1. ordered In$_{0.2}$Ga$_{0.4}$Al$_{0.4}$As in Imm2, orthorhombic: DFT-r2SCAN electron effective mass 0.08 electron masses
2. KLiSnS2 in C2/m: DFT (LDA) electron effective mass 0.32 electron masses
3. Cs$_2$PdH$_6$ in Fm$\bar{3}$m, cubic: r2SCAN+D3(BJ)-ATM electron effective mass 0.95 electron masses
4. As$_2$ZrO$_5$ in Cmc2$_1$, orthorhombic: optB86b-vdW electron effective mass 1.05 electron masses
5. Rb$_2$SeI$_4$ in I4/mmm, tetragonal: DFT-PBEsol electron effective mass 0.46 electron masses
6. SnC$_2$N$_2$O$_2$ in P$\bar{1}$, triclinic: rVV10 electron effective mass 1.95 electron masses
7. ordered MgGeP$_{0.5}$Sb$_{1.5}$ in C2, monoclinic: HLE16 electron effective mass 0.09 electron masses
8. Na$_2$AuH$_5$ in I4mm, tetragonal: DFT-r2SCAN electron effective mass 0.45 electron masses
9. ordered ZnSe$_{0.25}$Te$_{0.75}$ in R3m, rhombohedral: rSCAN electron effective mass 0.13 electron masses
10. Al2B4N5P in R3: DFT-r2SCAN electron effective mass 0.97 electron masses
11. Sr$_2$MgSb$_2$ in Cmc2$_1$, orthorhombic: DFT-PBEsol electron effective mass 0.28 electron masses
12. BaAg$_2$SiSe$_2$S$_2$ in Fmm2, orthorhombic: DFT-PBEsol electron effective mass 0.18 electron masses